{"formula": "La₆SnSb", "sg": "P4/mmm, tetragonal", "xc": "r2SCAN", "density of states at the Fermi level [per eV per atom]": 1.28}
{"formula": "Cu₂Pt₃O₈", "sg": "C2/m, monoclinic", "xc": "r²SCAN+U", "average Bader volume per Cu atom [Å³]": 10.4, "average Bader volume per Pt atom [Å³]": 12.5, "average Bader volume per O atom [Å³]": 11.2}